Computed values

SiO2 on (001)-oriented Si with 1.5% compressive biaxial strain applied, Si atom (bonded to 1 O at 1.62 Å and 3 Si at 2.30 to 2.31 Å; bonded to the added O; 7.4 Å into the Si from the interface) at interstitial O (charge 0; 8.1 Å into the Si from the interface) in a stack | r2SCAN ΔSCF on HSE06 geometries (remark: atoms' shifts narrowly missed their lab check; one small model of the interface; the frozen core made Si's shifts 12% too large in test molecules) | core-level Si 2p binding-energy shift (relative to the same atom without the defect) 0.55 eV
(11-20) 4H-SiC with a nitrided SiO2 dielectric, Si atom (bonded to 1 H at 1.43 Å and 3 O at 1.61 to 1.63 Å; bonded to the added H; 1.5 Å into the amorphous SiO2 from the interface) at interstitial H (charge -1; 2.4 Å into the amorphous SiO2 from the interface) in a stack | r2SCAN ΔSCF on HSE06 geometries (remark: atoms' shifts narrowly missed their lab check; one small model of the interface; the frozen core made Si's shifts 12% too large in test molecules) | core-level Si 2p binding-energy shift (relative to the same atom without the defect) -0.60 eV
4H-SiC, v_C–Ga_Si, 4H polytype, charge -1, on the C site with 4 Si at 1.89 Å and the Si site with 4 C at 1.89 to 1.90 Å, atom: Si with 3 C at 1.88 to 1.97 Å, 1.9 Å from the defect | PBEsol ΔSCF on r2SCAN geometries (remark: such values missed their lab check; the frozen core may make Si's shifts 10 to 20% too large) | core-level Si 2p binding-energy shift (relative to the same site in the perfect crystal) -1.12 eV | core-level Si 2p binding-energy shift (relative to the mean over Si's sites in the perfect crystal) -1.10 eV